Computed values

We ran r²SCAN on ScIn₂Ga (space group P4/mmm, #123) and found that its In–In nearest-neighbor distance is 3.06 Å and its shortest Sc–Ga distance is 3.06 Å.
When LaPd₂Sb₂ (space group P4/nmm, #129) is calculated with r²SCAN, the real part of the dielectric constant at a wavelength of 633 nm is 1.6 and the imaginary part of the dielectric constant at a wavelength of 633 nm is 16.
When Sr₄Au (space group I4/m, #87) is calculated with r²SCAN, the average partial charge on strontium by Bader partitioning is 0.66 e and the average partial charge on gold by Bader partitioning is -2.63 e.
When La₃AgSnSe₇ (space group P6₃, #173) is calculated with r2SCAN+SOC, the E_g (r2SCAN+SOC) is 1.63 eV.
When RbCaP₃O₉ (space group P6̄c2, #188) is calculated with r²SCAN, the EFG V_zz (Rb) is 4.04 ×10²¹ V/m², the η_Q(Rb) is 0.00, the absolute value of the nuclear quadrupole coupling constant of rubidium is 13.0 MHz, the Rb NQR frequency ν_NQR (highest line) is 6.52 MHz, the EFG V_zz (Ca) is -0.85 ×10²¹ V/m² and the η_Q(Ca) is 0.00.
When K₃Bi₂(PO₄)₃ (space group C2/c, #15) is calculated with r²SCAN, the elastic modulus c44 is 27.5 GPa, the elastic modulus c55 is 48.3 GPa, the elastic modulus c66 is 24.7 GPa, the elastic modulus c15 is 23.6 GPa, the elastic modulus c25 is 12.2 GPa and the elastic modulus c35 is 8.2 GPa.
When MnZr₂TaO₈ (space group C2/m, #12) is calculated with r2SCAN+U, the volume per atom is 12.1 Å^3/atom.
When La₃Ni₂Zn₇ (space group R3̄m, #166) is calculated with r²SCAN, the EFG V_zz (Ni) is 2.18 ×10²¹ V/m², the η_Q(Ni) is 0.00, the absolute value of the nuclear quadrupole coupling constant of nickel is 8.55 MHz and the Ni NQR frequency ν_NQR (highest line) is 4.28 MHz.